DFT results

Task: estimate the r2SCAN+rVV10 result for vacancy-compensated Mg-doped Pca2₁ Hf0.5Zr0.5O2, Mg on 3.12% of cation sites and vacancies on 1.56% of O sites ((111) film at +1% biaxial strain, one quasi-random Zr16Hf15MgO63 cell, lowest unconstrained path found for polarization reversal in 32 formula units) (remark: not checked against measurements; the saddle is unconfirmed).
Answer: polarization reversal barrier 37.4 meV per formula unit

Q: What does DFT (PBEsol) give for wz-Al0.83Sc0.17N with a cation-site Gd concentration of 16.7% (stress-free, one quasi-random Al32Sc8Gd8N48 cell, lowest unconstrained path found for polarization reversal in 48 formula units) (remark: not checked against measurements)?
A: The polarization reversal barrier is 42.2 meV per formula unit.

Task: estimate the DFT (PBEsol) result for wurtzite AlN with Hf on 4.17% of the cation sites and C on 4.17% of the anion sites (stress-free, one quasi-random Al46Hf2C2N46 cell, uniform polarization reversal through the layered hexagonal structure) (remark: not checked against measurements).
Answer: polarization reversal barrier 172.6 meV per formula unit, energy of the polarization-reversed state with respect to the starting state, for a fixed dopant arrangement 6.9 meV per formula unit and P_s = ΔP/2 along the c axis 128.4 μC cm⁻²

Task: estimate the r2SCAN meta-GGA result for Hf0.5Zr0.5O2:Ge (Pca2₁, Ge on 6.25% of cation sites) ((111) film at +1% biaxial strain, one quasi-random Hf15Zr15Ge2O64 cell, uniform polarization reversal with oxygen crossing the cation planes, through Pbcm) (remark: not checked against measurements).
Answer: polarization reversal barrier 195.7 meV per formula unit, energy of the polarization-reversed state with respect to the starting state, for a fixed dopant arrangement 3.3 meV per formula unit and P_s = ΔP/2 along the c axis 81.6 μC cm⁻²

Q: What does DFT (PBEsol) give for polar orthorhombic (Pca21) Hf0.5Zr0.5O2 with In on 12.5% of the cation sites and Nb on 12.5% of the cation sites (stress-free, one quasi-random Hf12Zr12In4Nb4O64 cell, uniform polarization reversal with the polar and spacer layers swapping roles) (remark: not checked against measurements; another path to the same state is lower)?
A: The polarization reversal barrier is 59.2 meV per formula unit.

Task: estimate the DFT (PBEsol) result for polar orthorhombic (Pca21) HfO2 with Lu on 3.12% of the cation sites and Nb on 3.12% of the cation sites (stress-free, one quasi-random Hf30LuNbO64 cell, lowest unconstrained path found for polarization reversal in 32 formula units) (remark: not checked against measurements).
Answer: polarization reversal barrier 58.0 meV per formula unit

Task: estimate the DFT (PBEsol) result for (Mg, V)-codoped w-AlN with Mg on 4.17% and V on 2.08% of cation sites (stress-free, one quasi-random Al45Mg2VN48 cell, lowest unconstrained path found for polarization reversal in 48 formula units) (remark: not checked against measurements).
Answer: polarization reversal barrier 85.6 meV per formula unit

Q: What does DFT (PBEsol) give for wz-GaN with a cation-site B concentration of 8.33% (stress-free, one quasi-random Ga44B4N48 cell, lowest unconstrained path found for polarization reversal in 48 formula units) (remark: not checked against measurements)?
A: The polarization reversal barrier is 109.7 meV per formula unit.

Q: What does DFT (PBEsol) give for polar orthorhombic (Pca21) HfO2 with Sc on 6.25% of the cation sites and Ta on 6.25% of the cation sites (stress-free, one quasi-random Hf28Sc2Ta2O64 cell, uniform polarization reversal with oxygen crossing the cation planes, through Pbcm) (remark: not checked against measurements)?
A: The polarization reversal barrier is 162.5 meV per formula unit, the energy of the polarization-reversed state with respect to the starting state, for a fixed dopant arrangement is 0.6 meV per formula unit and the P_s = ΔP/2 along the c axis is 67.9 μC cm⁻².

Q: What does DFT-LDA give for polar orthorhombic (Pca21) ZrO2 with Er on 6.25% of the cation sites and compensating vacancies on 1.56% of the O sites (stress-free, one quasi-random Zr30Er2O63 cell, uniform polarization reversal through the tetragonal structure) (remark: not checked against measurements)?
A: The polarization reversal barrier is 25.9 meV per formula unit, the energy of the polarization-reversed state with respect to the starting state, for a fixed dopant arrangement is 11.1 meV per formula unit and the P_s = ΔP/2 along the c axis is 50.6 μC cm⁻².

Task: estimate the r2SCAN+rVV10 result for vacancy-compensated Sc-doped Pca2₁ ZrO2, Sc on 6.25% of cation sites and vacancies on 1.56% of O sites ((111) film at -3% biaxial strain, one quasi-random Zr30Sc2O63 cell, uniform polarization reversal with the polar and spacer layers swapping roles) (remark: not checked against measurements).
Answer: polarization reversal barrier 33.9 meV per formula unit, energy of the polarization-reversed state with respect to the starting state, for a fixed dopant arrangement 19.5 meV per formula unit, P_s = ΔP/2 along the c axis 56.3 μC cm⁻² and out-of-plane component of the spontaneous polarization (P_s) 33.9 μC cm⁻²

Task: estimate the HSE06 on r2SCAN+rVV10 geometries result for polar orthorhombic (Pca21) ZrO2 with Ce on 12.5% of the cation sites, with the dopants clustered on neighbouring sites (stress-free, Zr28Ce4O64 cell, lowest unconstrained path found for polarization reversal in 32 formula units) (remark: not checked against measurements).
Answer: polarization reversal barrier 21.6 meV per formula unit